Calculated properties

- BaSrRhH5 [Imm2]: r²SCAN mean atomic volume 15.0 Å³/atom
- Mn2B [I4/mcm]: PBEsol density of states N(E) averaged over approximately E_F ± 0.2 eV 0.792 states/eV per atom